Simulation summary

SbI2Cl (P-1)
functional: hybrid DFT (HSE06)
calculated smallest direct band-gap energy E_g,dir: 3.04 eV

Zn3MnVN4 (Cm)
functional: DFT (r2SCAN)
volumetric mass density: 5.70 g/cm^3
E_hull (compound itself excluded from the hull): 70 meV per atom
E_coh: 3.95 eV per atom
DOS at E_F: 0.10 per eV per atom

Ti5V6O16 (R-3m)
functional: r²SCAN+U
remark: the magnetic order is undecided
maximum local magnetic moment: 2.01 Bohr magnetons
μ_0M: 0.15 T
modulus of the electron spin polarization P(E_F): 100 %

MgGa2SiAs4 (P-42m)
functional: r²SCAN+rVV10
volumetric mass density: 4.46 g/cm^3
E_hull (compound itself excluded from the hull): 61 meV per atom
E_coh: 3.48 eV per atom

ordered In0.2Al0.8As (I-4m2)
functional: r²SCAN+rVV10
calculated smallest direct band-gap energy E_g,dir: 1.70 eV

K4Ag6BaF24 (I4)
functional: hybrid DFT (HSE06)
calculated band gap with SOC: 1.42 eV

Cr2S3 (R-3c)
functional: r²SCAN+rVV10
maximum local magnetic moment: 2.77 Bohr magnetons
μ_0M: 0.83 T
energetic preference for ferromagnetism over the lowest-lying alternative ordering: 20.9 meV per magnetic atom
lab value: Cr2S3 (β, R-3): ordered moment = 1.72 μB (for Cr, 4.2 K, Cr I site)

RhSbTeO6 (P-1)
functional: r²SCAN+rVV10
formation enthalpy: -1.3 eV per atom

ordered NiTe0.5S0.5 (P-6m2)
functional: r²SCAN+rVV10
formation enthalpy: -0.2 eV per atom

Cu3O4 (P2_1)
functional: r²SCAN+U
remark: not an altermagnet
transport spin polarization for the optimal current direction: 0.00 %
max. AM spin splitting: 0.00 eV
average AM spin splitting: 0.000 eV

ScTa3V2Fe12 (I-4m2)
functional: DFT (r2SCAN)
remark: the magnetic order is undecided
maximum local magnetic moment: 2.42 Bohr magnetons
μ_0M: 1.28 T
modulus of the electron spin polarization P(E_F): 0.00 %
energetic preference for ferromagnetism over the lowest-lying alternative ordering: 3 meV per magnetic atom

Cu3NiO6 (C2/m)
functional: hybrid DFT (HSE06)
formation enthalpy: -0.5 eV per atom

Mo8Te3 (C2/m), spin polarization neglected
functional: r²SCAN+rVV10
volumetric mass density: 8.49 g/cm^3
E_coh: 4.99 eV per atom
DOS at E_F: 0.436 per eV per atom

L21 Cu2CoSn, double counting: fixed, kelvin: 600
functional: PBEsol+DMFT at 600 K with a fixed double counting, paramagnetic
E_g (DMFT, paramagnetic): 0.0 eV
DMFT quasiparticle mass enhancement m*/m_b: 3.90
γ_DMFT per f.u.: 46.5 mJ/(mol K²)
max. long-lived local moment m_z (DMFT, PM phase): 1.20 Bohr magnetons
largest instantaneous local magnetic moment along one axis from DMFT: 1.66 Bohr magnetons

Ti5Mo3Fe11 (P-6m2)
functional: DFT (r2SCAN)
maximum local magnetic moment: 2.55 Bohr magnetons
μ_0M: 0.00 T
modulus of the electron spin polarization P(E_F): 0.00 %

Nb3W3Mn7 (R3m)
functional: DFT (r2SCAN)
magnetic moment per atom: 0.0 μB/atom